DFT results

## 4H-silicon carbide (space group P6₃mc, #186), substitutional Mg on the Si site, 4H host, approximately trigonal (C_3v) center at Si(k), net charge +1, spin state S = 3/2
DD-PBE0 on HSE06 geometries results
remark: such values missed their lab check; not corrected for spin contamination; values under 150 MHz may be the supercell's
D_SS: 110 MHz
magnitude of the transverse zero-field splitting from dipolar spin-spin coupling alone: 0.00 MHz